First-principles data

Task: estimate the r²SCAN+rVV10 result for AgSnSb<sub>2</sub>Te<sub>4</sub> [P2/m, no. 10].
Answer: σ<sub>abs</sub>/V for a small spherical nanoparticle in water at λ = 400–700 nm 7.6 μm²/μm³ and σ<sub>abs</sub>/V for a small spherical nanoparticle in water at λ = 700–1350 nm 2.6 μm²/μm³

Task: estimate the r2SCAN meta-GGA result for La<sub>2</sub>Ni<sub>5</sub>Si<sub>4</sub> [Fmmm, no. 69].
Answer: average volume per atom 15.9 Å3/atom